{"compound": "Mg2BaP2", "space_group": "Pnma", "method": "r²SCAN+rVV10", "magnetization M [μ_B/atom]": 0.00}